compound & symmetry & case & method & erbium Bader net charge at a total defect charge of 0 [e] \\
\hline
GaAl7N8 & Cm & Er on Al's site, an ordered alloy, on the 2a site with 4 N neighbours at a mean 1.90 Å & r2SCAN meta-GGA & 1.89 \\